Crystal, Symmetry, Case, Method, Result
trigonal ZrMgN2, P3m1, temperature: 300, DFT (r2SCAN), "r2SCAN Boltzmann-transport lattice thermal conductivity κl along the best-conducting direction at room temperature 23.67 W/m·K; κL (avg., isotopically pure, 300 K, r2SCAN-BTE) 22.49 W/m·K; four-phonon scattering rate of heat-carrying phonons normalized to their total rate at room temperature (Boltzmann equation, r2SCAN functional) 5.7 %; phonon mean-free-path at a normalised accumulated thermal conductivity of 0.5 at room temperature (Peierls–Boltzmann equation, r²SCAN) 59.9 nm; a-axis lattice thermal conductivity at room temperature (r2SCAN, phonon BTE) 23.67 W/m·K; lattice contribution to the thermal conductivity along b at room temperature (Boltzmann transport, r2SCAN meta-GGA) 23.67 W/m·K"
Th3N4, R-3m, -, DFT (r2SCAN), r2SCAN Boltzmann-transport lattice thermal conductivity κl along the best-conducting direction at room temperature 5.95 W/m·K
trigonal In2Bi4Se9, P-3c1, -, r2SCAN+rVV10, r2SCAN Boltzmann-transport lattice thermal conductivity κl along the best-conducting direction at room temperature 0.88 W/m·K
orthorhombic ScYSe3, Cmcm, -, DFT (r2SCAN), r2SCAN Boltzmann-transport lattice thermal conductivity κl along the best-conducting direction at room temperature 3.00 W/m·K